Simulation summary

HfSnS2Se2 (space group P2/m), sheet, 4 layers by MS2 -> work function φ 6.11 eV
Nb<sub>3</sub>Au<sub>2</sub>, thin (001)-oriented layer, about 8 Å thick, with zinc in place of the outermost gold by DFT-PBE -> work function φ 4.42 eV
Heusler TiAlRu2 (space group Fm-3m), (110) surface, 8.5 Å film by DFT-PBEsol -> work function φ 4.70 eV
ZrTaNb<sub>2</sub>N<sub>4</sub> (space group P3m1, no. 156), (11-20) slab, d<sub>slab</sub> = 7.5 Å by r2SCAN+D3(BJ)-ATM -> work function φ 3.96 eV